Calculated properties

Co5Rh2 (C2/c); r2SCAN meta-GGA; magnetisation: 1.58 T; spin polarisation at Fermi level: -69 %
La3Ru2Zn9 (Immm); r2SCAN meta-GGA; shear modulus: 28.5 GPa; Young's modulus: 75.7 GPa; Poisson ratio: 0.33; density: 7.61 g/cm³; hydrostatic bulk modulus: 70.4 GPa; universal anisotropy index: 1.3
ZrCu2Zn (P6_3/mmc); r2SCAN meta-GGA; shear modulus: 56.3 GPa; Young's modulus: 148 GPa; Poisson ratio: 0.32; density: 7.82 g/cm³; hydrostatic bulk modulus: 135 GPa; universal anisotropy index: 0.12
K3UPu2S6 (C2/m); r2SCAN+rVV10; energy above hull: 0.0 meV/atom; cohesive energy: 4.80 eV/atom; density: 5.34 g/cm³; formation energy with spin-orbit coupling: -1.894 eV/atom
CuAg2ZnGa (Imm2); r2SCAN meta-GGA; permittivity at 633 nm (ε1): -14; permittivity at 633 nm (ε2): 15
Sc2CoB6 (Pbam); r2SCAN meta-GGA; elastic constant (C11): 538 GPa; elastic constant (C12): 87.8 GPa; elastic constant (C13): 71.9 GPa; elastic constant (C22): 530 GPa; elastic constant (C23): 63.4 GPa; elastic constant (C33): 373 GPa
Sc5Pt4Cu (P4/mmm); r2SCAN meta-GGA; plasma frequency: 5.64 eV; rms Fermi velocity: 6.28 ×10⁵ m/s; resistivity times mean free path: 10.3 ×10⁻¹⁶ Ω m²; lowest plasma frequency: 3.30 eV; highest plasma frequency: 6.51 eV; resistivity times mean free path along best axis: 7.99 ×10⁻¹⁶ Ω m²
Fe4As5O13 (P-1); r2SCAN+U; elastic constant (C45): 6.5 GPa; elastic constant (C46): -3.1 GPa; elastic constant (C56): -5.5 GPa
ZrRuGa2 (P2_1/m); r2SCAN meta-GGA; reflectance (450 nm): 49 %; reflectance (550 nm): 51 %; reflectance (633 nm): 51 %; reflectance (650 nm): 51 %
Ca2CrTaO6 (P21/c); r2SCAN+U; quadrupole coupling size (Cr): 1.11 MHz; highest NQR line (Cr): 0.570 MHz; field gradient Vzz (Ta): -3.43 ×10²¹ V/m²; field gradient's asymmetry (Ta): 0.64; quadrupole coupling size (Ta): 263 MHz; highest NQR line (Ta): 53.9 MHz
C7H7N5 (P2_1/c); r2SCAN+rVV10; formation energy: -0.02 eV per atom
Sr3Te2S (I4/mmm); r2SCAN+rVV10; calculated least direct gap with spin-orbit coupling: 1.97 eV